Computed values

Compound & Space group & Method & Magnetic moment [μB per atom] \\
\hline
NH4InCl4 & I4_1/a & HSE06+D3 & 0.0 \\
sodium gallium hydride & Cmcm & r²SCAN+rVV10 & 0.0 \\